{"formula": "Ta2VMn3Sn2", "sg": "Amm2", "xc": "DFT (PBEsol)", "mean distance from Ta to its 12 nearest neighbours [Å]": 2.790}